Calculated properties

Within HISS, Ti_Hf-Vac_O in monoclinic hafnium oxide in No. 14 (3-coordinate O site, mean O–Hf bond length 2.08 Å, spin-only moments 0 μB (charge +2) and 1 μB (charge +1)) (remark: the host also self-traps holes; such values missed their lab check) is found to have an emission bandwidth at 0 K for hole capture by a center of charge +1 of 0.60 eV. A Cl atom (in Cl2H2O2W; bonded to W) of the adsorbed product of the step O-WCl3(OH)* + H2O → O-WCl2(OH)2* + HCl (earlier: WCl5 binds at O-H and loses Cl as HCl, then H2O replaces the grafted group's Cl with OH, releasing HCl) on OH-terminated α-cristobalite SiO2(101) bearing 4.9 single Si–OH groups per square nanometer (adsorbate coverage of 0.61 per nm²) was studied in HSE06 ΔSCF on r2SCAN+rVV10 geometries (remark: not checked against measurements; the product may have lower forms), where its Cl 2p3/2 core-level shift (CLS) from the line of Cl bound to H in gas-phase HCl equals -2.50 eV.